Compound, Symmetry, Case, Functional, Remark, Result
CdS6Zn5, R3, -, LDA, doubtful: it includes the strain energy of another functional's geometry, formation energy -0.84 eV/atom
A15 W3Si, Pm-3n, -, HSE06, -, density of states within about 0.4 eV of the Fermi level 0.363 states/eV per atom
Hf2NZr, Cmmm, -, r²SCAN+SOC, -, calculated band gap 0.00 eV
silicon disulfide, -, "atomically thin sheet, two layers, parallel, S over S", PET-OMat-S+D3(BJ) (machine-learned potential), -, binding energy of the two layers 0.216 J/m²
TaNbS, P4mm, 1 + 1 superlattice, HSE06+D3(BJ), -, formation energy -0.86 eV/atom
NiAs-type CuSn, -, -, HSE06, -, formation energy -0.01 eV/atom
Mo6NbTa, P4/mmm, 1 + 1 superlattice, r²SCAN, -, calculated band gap 0.00 eV
CoCrGe, P6_3/mmc, -, LAK, -, magnetic moment 1.11 μB/atom